{"compound": "Y₄N₃ (11-20) surface", "space_group": "R-3m", "system": "d_slab = 5.2 Å", "method": "GGA-PBEsol", "surface energy [J/m²]": 1.93}
{"compound": "Ir5Rh4", "space_group": "I4/mmm", "system": "(001) surface, 3.8 Å film", "method": "GGA-PBEsol", "surface energy [J/m²]": 3.10}
{"compound": "Mn₅Co (100) surface", "space_group": "Cmmm", "system": "d_slab = 7.0 Å", "method": "MEAM (force field)", "surface energy [J/m²]": 1.65}
{"compound": "CsKC2", "space_group": "Pnma", "system": "(010) surface, 11.7 Å film", "method": "rev-vdW-DF2", "remark": "doubtful: it includes the strain energy of another functional's geometry", "surface energy [J/m²]": 0.38}
{"compound": "HfGeO₄ (010) surface", "space_group": "P2₁2₁2", "system": "d_slab = 10.0 Å", "method": "MS0", "remark": "doubtful: it includes the strain energy of another functional's geometry", "surface energy [J/m²]": 1.22}
{"compound": "Hf₄PdCu (110) surface", "space_group": "P4/mmm", "system": "d_slab = 6.7 Å", "method": "HSE", "remark": "doubtful: it includes the strain energy of another functional's geometry", "surface energy [J/m²]": 1.98}
{"compound": "BaSr₂Cu (11-20) surface", "space_group": "R-3m", "system": "d_slab = 10.9 Å", "method": "r²SCAN", "surface energy [J/m²]": 0.47}
{"compound": "CoPtCu₂ (100) surface", "space_group": "I4/mmm", "system": "d_slab = 5.5 Å", "method": "GGA-PBEsol", "surface energy [J/m²]": 2.13}